First-principles data

When Ta in solid solution in RhSi (rhodium monosilicide) (Pnma) (rich limits set by the pure elements or spontaneous vacancies, ignoring other compounds) is calculated with r2SCAN (remark: this method missed its lab check; may not be converged with the cell's size; this route is in doubt), the equilibrium activation energy of diffusion by Rh vacancies, from its most stable site (Rh-rich) is 7.08 eV and the equilibrium activation energy of diffusion by Rh vacancies, from its most stable site (Si-rich) is 3.84 eV.